According to rMS-RPBEl, CuNiAg2 (P4/mmm, no. 123) has a mean atomic volume of 14 Å³ per atom.
At the AM05 level, Rh2Ru7 (P-31m, no. 162) shows a density of states within about 0.2 eV of the Fermi energy of 0.979 states/eV per atom.